Calculated properties

Within HSE06 with spin-orbit coupling, orthorhombic Cs2GeI4 in Fmm2, #42 is found to have a Rashba coefficient of the valence edge in HSE06 of 0.14 eV Å, an overall share of the conduction edge's spins on one axis in HSE06 of 100 %, an excess of the least direct gap over the band gap with spin-orbit coupling in HSE06 of 0.00 eV, an overall share of the valence edge's spins on one axis in HSE06 of 99 % and a valley splitting of the valence edge in HSE06 of 0.000 meV. Within HSE06 with spin-orbit coupling, monoclinic Sb4Te3Se3 in Cm, #8 is found to have a Rashba coefficient of the valence edge in HSE06 of 1.96 eV Å, an overall share of the conduction edge's spins on one axis in HSE06 of 51 %, an excess of the least direct gap over the band gap with spin-orbit coupling in HSE06 of 0.00 eV, an overall share of the valence edge's spins on one axis in HSE06 of 55 % and a valley splitting of the valence edge in HSE06 of 0.000 meV. Within HSE06 with spin-orbit coupling, rhombohedral BiInSe2S in R3m, #160 is found to have a Rashba coefficient of the valence edge in HSE06 of 1.21 eV Å, an overall share of the conduction edge's spins on one axis in HSE06 of 50 %, an excess of the least direct gap over the band gap with spin-orbit coupling in HSE06 of 0.03 eV, an overall share of the valence edge's spins on one axis in HSE06 of 50 % and a valley splitting of the valence edge in HSE06 of 0.000 meV. Within HSE06 with spin-orbit coupling, orthorhombic KNaPb2O3 in P222_1, #17 is found to have a Rashba coefficient of the valence edge in HSE06 of 0.35 eV Å, an overall share of the conduction edge's spins on one axis in HSE06 of 38 %, an excess of the least direct gap over the band gap with spin-orbit coupling in HSE06 of 0.01 eV, an overall share of the valence edge's spins on one axis in HSE06 of 42 % and a valley splitting of the valence edge in HSE06 of 0.000 meV. Within HSE06 with spin-orbit coupling, monoclinic ZrPoTe2Cl6 in P2, #3 is found to have a Rashba coefficient of the valence edge in HSE06 of 1.01 eV Å, an overall share of the conduction edge's spins on one axis in HSE06 of 81 %, an excess of the least direct gap over the band gap with spin-orbit coupling in HSE06 of 0.06 eV, an overall share of the valence edge's spins on one axis in HSE06 of 81 % and a valley splitting of the valence edge in HSE06 of 0.000 meV.